LAK on r2SCAN geometries gives an O atom (bonded to 2 In and 1 Ga at 1.88 to 2.16 Å) in glassy InGaZnO4 (pristine, quenched model 5) (remark: such values missed their lab check; a learned potential made the glass) a ¹⁷O quadrupolar coupling constant C_Q of 4.20 MHz.